DFT results

a (100) superlattice of anatase TiO2 and GeO2, 2 and 2 cation planes in turn, stress-free, space group Pmna, the ideal anatase cell's axes, single domain at 0 K and fixed strain by PBEsol (remark: the same calculation in r2SCAN+rVV10 missed its lab check) => ε$_{r}$ (E ⊥ layers, between ±1 MV/cm) 22.0, out-of-plane ΔP at E = 1 MV/cm 1.86 μC/cm2, out-of-plane ESD at 1 MV/cm 0.93 J/cm³
perovskite cell of 8 SrTiO$_{3}$ units with 4 of its strontium atoms replaced by barium, one quasi-random cell, (111) film at -2% biaxial strain, space group C2/c, pseudocubic axes a ≤ b ≤ c, single domain at 0 K and fixed strain by LDA (remark: the same calculation in r2SCAN+rVV10 missed its lab check; functionals disagree on whether it's polar; for one orientation of the dopants; its symmetry isn't settled; omits the quantum motion that keeps real SrTiO3 non-polar) => out-of-plane dielectric constant between fields of ±1 MV/cm 285, induced OOP polarization at a bias field of 1 MV/cm 25.11 μC/cm2, volumetric energy storage density (ESD) at 1 MV/cm applied across the film thickness 6.56 J/cm³